Computed values

formation of [Ni(C2H8N2)2(H2O)2]²⁺ from [Ni(C2H8N2)(H2O)4]²⁺ and C2H8N2 with release of 2 H2O in aqueous solution, ligand, in any protonation state: ethylenediamine by r2SCAN-D4/SMD//B3LYP-D4 with no outer waters (remark: the same calculation in ωB97M-V/SMD missed its lab check; the method's mean absolute error on like measurements is 8.8 log units) => log₁₀ K_bind (25 °C) 12.2
ferroelectric orthorhombic HfO2, H–vacancy defect pair (H_{i}–v_{O}), energetically preferred configuration in each charge state by DFT-HSE06 (remark: its two charges lie on unlike sites or axes; not checked against measurements) => (-1/-3) charge transition level above the VBM 5.52 eV, pressure coefficient of the energy separation from the VBM up to the (-1/-3) level 19 meV/GPa, linear pressure coefficient of E_CBM − ε(-1/-3) -10 meV/GPa
gaseous RuOI⁺, singlet, cation of: iodooxoruthenium by PBE0-D3(BJ)//ωB97X-D3(BJ) (remark: the triplet is spin-contaminated, so the true gap may differ much; a ground state's spin is unsure) => singlet–triplet splitting ΔEST (triplet minus singlet, no ZPE) 0.14 eV
interstitial-type O defect near the boundary of non-crystalline Al2O3 on non-crystalline InGaZnO4, 1.5 Å from interface 1 in a-InGaZnO4, bonded to 1 O for q = +2 and to 1 Al + 1 Ga for q = -2, EF at the VBM of a-InGaZnO4, relative to O2 molecules by DFT-HSE06 (remark: one site in one model; not checked against measurements) => defect formation energy E_f for q = +2 -1.12 eV, defect formation energy E_f for q = 0 1.58 eV
(2×1)-reconstructed Si(100) surface with each dimer atom capped by one H, O atom (bonded to 2 Si of the surface; accepting an H bond from O) of reacted H2O2 (split into O (on Si) and H2O (with no bond to the surface)), adsorbed at an areal density of 0.85/nm² by r2SCAN ΔSCF on r2SCAN+rVV10 geometries (remark: other products may be lower) => binding energy Eb of the oxygen 1s level with respect to the vacuum level of the surface without adsorbates (calibrated to one measured line) 536.19 eV
aqueous cleavage of the Si-H bond of Si(SiH3)3-H (a cluster model of silicon) by acid hydrolysis with H3O⁺, 3 additional explicit water molecules, 1 M etchant, direct pathway without adduct formation by ωB97M-V/C-PCM//B3LYP-D4 (remark: this method missed its lab check; probably too high, as the hydronium must stay beside the bond) => Gibbs free energy barrier at 25 °C (largest rise from the reactants or any preceding minimum) 141.1 kJ mol⁻¹, decadic logarithm of the Eyring–Polanyi rate per bond in s⁻¹ at 25 °C with etchant at 1 mol dm⁻³ -11.9
Ni/Si-terminated NiSi(111) with adsorbed CH3C(CH2)OH by detailed balance with unit sticking on RPBE//rev-vdW-DF2 (remark: the same calculation in rev-vdW-DF2 missed its lab check on binding energies) => log10 k_des(200 °C) in s⁻¹ 12.0, log10 k_des(300 °C) in s⁻¹ 13.1, log10 k_des(400 °C) in s⁻¹ 13.9
elementary step CH2NC* + * → CHNC* + H* on Mo(111) by rev-vdW-DF2 => length of the breaking C-H bond in the transition state 1.51 Å, ν_imag of the transition state (magnitude, slab frozen) 964 cm-1, Bader charge on the adsorbate in the transition state (net) -1.64 e, E_ZPE(TS) − E_ZPE(IS) -0.14 eV
amorphous In2O3 (a-In2O3), O atom (bonded to 4 In; 3.58 Å from the defect) at interstitial H (charge -1; as a hydroxyl; nearest metals In at 2.7 Å, In at 2.9 Å, In at 2.9 Å, In at 3.0 Å and In at 3.2 Å) by DFT-r2SCAN (remark: not checked against measurements; a learned potential made the glass; the structure isn't a minimum in HSE06; it may ionize in a larger cell; metals trap two of the electrons, and in HSE06 such forms are almost never as stable as charge +1; includes a lasting rearrangement of the glass; without the cell's charged background, about 0.2 eV higher per unit of positive charge; with the core hole its sign may differ) => O 1s binding energy shift in the initial-state approximation, relative to the O mean in the pristine film -0.13 eV, initial-state contribution to the O 1s binding energy shift, referenced to the same atom with no defect present -0.02 eV
SiO2 on Si(001) (model 2), Si atom (bonded to 3 O at 1.62 to 1.66 Å and 1 Si at 2.53 Å; 1.3 Å from the defect's centre; 2.2 Å into the amorphous SiO2 from the interface) at an O vacancy (charge 0; 2.5 Å into the amorphous SiO2 from the interface) in a stack by r2SCAN ΔSCF on HSE06 geometries (remark: atoms' shifts narrowly missed their lab check; one small model of the interface; the frozen core made Si's shifts 12% too large in test molecules) => ΔBE (Si 2p, same atom, with defect minus without) -0.61 eV
t-phase ZrO2 (P42/nmc) with 3.12% Ca (cation-site basis) and 1.56% compensating O vacancies (O-site basis), coherent with the (111) plane of the polar phase at +1% biaxial strain, in its own most stable orientation, one SQS supercell (Zr31CaO63) by DFT (LDA) (remark: the same calculation in r2SCAN+rVV10 missed its lab check) => energy above the polar Pca2_1 film 2.0 meV per formula unit
Se_Sn point defect in unsupported puckered 2D SnSe by dielectric-dependent range-separated hybrid r2SCAN (remark: the same atoms are lower as another defect; an unsure charge correction; such values missed their lab check) => (0/-2) charge transition level above the VBM 0.84 eV, (0/-2) charge transition level below the CBM 1.35 eV, (0/-2) transition level referenced to vacuum -4.24 eV
gaseous TaCl4(OH), name: tetrachloro(hydroxo)tantalum by ωB97X-D3(BJ) => zero-point energy correction 0.510 eV, lowest vibrational frequency in the harmonic approximation 67 cm-1, ω_max (harmonic) 3893 cm-1
amorphous InGaZnO4 with a low mass density of 4.75 g cm⁻³, Ga atom (bonded to 4 O; 2.46 Å from the defect) at an O vacancy holding two H (charge +2; as one H on metal and a hydroxyl; the missing O was bonded to 2 In and 1 Zn; nearest metals In at 2.0 Å, Zn at 2.5 Å, Zn at 2.8 Å, Zn at 3.7 Å and Ga at 4.0 Å) by LAK on r2SCAN geometries (remark: such values missed their lab check; a learned potential made the glass; includes a lasting rearrangement of the glass) => ⁷¹Ga quadrupolar coupling constant C_Q 21.6 MHz
HfO2:Ni (3.12 cat%) in the monoclinic P21/c phase with compensating V_O on 1.56% of sites, zero pressure, one Hf31NiO63 SQS by DFT-r2SCAN (remark: not checked against measurements) => pseudocubic short-axis length 5.114 Å, middle pseudocubic lattice parameter 5.170 Å, longest edge of the pseudocubic cell 5.294 Å
gas-phase reaction of CuCl with HCl giving the oxidative-addition product CuHCl2 by transition-state theory with Eckart tunneling on ωB97M-V//ωB97X-D3(BJ) (remark: this method missed its lab check on rates; needs a change of spin, so may be far slower; may be far slower at low pressure; a path in another spin may be far faster) => log10 of the per-collision reaction efficiency for the triplet channel at 100 °C in the high-pressure limit -37.5, log10 of the per-collision reaction efficiency for the triplet channel at 200 °C in the high-pressure limit -30.0, log10 of the per-collision reaction efficiency for the triplet channel at 300 °C in the high-pressure limit -25.1, log10 of the per-collision reaction efficiency for the triplet channel at 400 °C in the high-pressure limit -21.6
clean TiN(100) surface, reaction phenol → C6H5O* + H* (by C-H scission, with the H going to the surface's N), 10 Pa gas pressure, 1.16 nm² cell by transition-state theory on r2SCAN+rVV10 (remark: this method missed its lab check on sticking probabilities; with estimated vibrations) => log10 of the first-order pre-exponential factor for reaction of the adsorbed species in s⁻¹ at 250 °C 12.6, log10 of the rate constant from the adsorbed state in s⁻¹ at 250 °C 0.9
free-standing (112) slab of tetragonal (P42/nmc) ZrO2 with 4 cation layers, Miller indices referred to a 3.6 × 3.6 × 5.2 Å cell, clean surface by r2SCAN on r2SCAN+rVV10 geometries (remark: not checked against measurements; the film left that phase as it relaxed, and what it became depends on the search) => surface excess energy per unit area relative to the parent crystal, averaged over both sides 1.421 J/m^2, E − E(bulk monoclinic P21/c) 899.8 meV per cation, magnitude of the vacuum potential step across the slab 0.00 eV
aqueous-phase Si–O bond scission in the SiO2 cluster model Si(OSiH3)F2-OSiH3 by HF in the presence of HCl, 3 additional explicit water molecules, 1 M preassociated etchant, associative pathway by LC-ωPBE-D3(BJ)/SMD//B3LYP-D4 (remark: this method missed its lab check; the change with temperature is unreliable) => log10 of the reaction rate per bond in 1/s from the Eyring equation at 80 °C with the preassociated etchant complex at 1 M 3.5
elementary step AlH2(CH3)* + * → AlH(CH3)* + H* on RuAl(100) with Al termination by harmonic transition-state theory on r2SCAN+rVV10//rev-vdW-DF2 (remark: the same calculation in rev-vdW-DF2 missed its lab check on barriers; the saddle has no imaginary mode on a rigid slab) => log10(kf/s⁻¹) at 200 °C -0.8, log10(kf/s⁻¹) at 300 °C 1.6, log10(kf/s⁻¹) at 400 °C 3.4, common logarithm of the rate constant of the back reaction in s⁻¹ per site, at 300 °C and unit coverages 10.1, log₁₀ of the surface reaction probability per collision from the gas phase at 300 °C 0.0
amorphous SiO2 with 4.1 OH groups/nm², C atom (in a molecule with no bond to the surface; bonded to 3 H and Si; one of 3 alike) of intact adsorbed SiMe3Cl, adsorbed at an areal density of 0.69/nm² by r2SCAN+rVV10 (remark: one small patch, and a learned potential made the glass; the surface is metastable, as it has a lower form) => length of the C–H bond 1.09 Å, length of the C–Si bond 1.85 Å, vertical position with respect to the top non-H surface atom prior to adsorption -1.6 Å
tetragonal (P42/nmc) Hf0.5Zr0.5O2 with Ti on 18.8% of the cation sites, stress-free, one quasi-random Hf13Zr13Ti6O64 cell by r2SCAN+rVV10 (remark: not checked against measurements; the tetragonal cell is distorted, and is tetragonal only on average; the cell is held, and may deform if free) => mean optical dielectric constant 5.13
antipolar orthorhombic (Pbca) ZrO2 with Gd on 6.25% of the cation sites and compensating vacancies on 1.56% of the O sites, clamped to the polar phase's (001) plane at +3% biaxial strain, in its own lowest orientation, one quasi-random Zr30Gd2O63 cell by DFT (LDA) (remark: not checked against measurements) => energy above the polar Pca2_1 film -27.8 meV per formula unit
neutral Na atom interacting with a neutral Xe atom in vacuum, lowest-energy electronic solution found, classical scattering integral over the repulsive part of the pair potential, Xe impact on Na at rest, energy as E_lab by scalar-relativistic r2SCAN (remark: not checked against measurements; the basis may hold a barely bound electron too tightly) => nuclear contribution to the stopping cross section at 20133 eV 2680 eV Å²